Crystal & Space group & System & Theory & Computed E$_{g}$^dir [eV] \\
\hline
SrInClBr$_{2}$ & #11 & -1.2% biaxial strain parallel to (001) & HSE12s & 3.622 \\